Simulation summary

Crystal & System & Theory & Remark & Result \\
\hline
hydroxylated α-cristobalite SiO₂(101) (4.9 OH/nm², single silanols) & etch step (*O)3Si(OCH3) + HCl(g) → (*O)3SiCl + CH3OH(g) (HCl replacing OCH3), 1.63 nm² cell & HSE06-D3(BJ)//r2SCAN+rVV10 with a CCSD(T) cluster correction & not checked against measurements & adsorption energy before reaction (negative if bound) -0.38 eV; reaction energy (from the separated reactants to the separated products) 0.28 eV; reaction energy (from the separated reactants to the adsorbed products, before desorption) 0.00 eV; desorption energy of the gaseous product 0.28 eV \\
otherwise hydrogen-covered silicon (001)-(2×1) surface & reaction AsH3(g) → AsH2* + H* (dissociative adsorption) at the two atoms of one dimer (bare Si and bare Si), 2.36 nm² cell & RPBE//r2SCAN+rVV10 & not checked against measurements & adsorption energy before reaction (negative if bound) -0.31 eV; reaction energy (from the separated reactants to the product) -2.02 eV \\
otherwise hydrogen-covered silicon (001)-(2×1) surface & reaction GeCl2(g) → GeCl2* (addition to dangling bonds; the Ge atom bridges the two sites) at the two atoms of one dimer (bare Ge and bare Ge), 2.36 nm² cell & RPBE//r2SCAN+rVV10 & not checked against measurements; one of the step's bonds has already formed & adsorption energy before reaction (negative if bound) -0.15 eV \\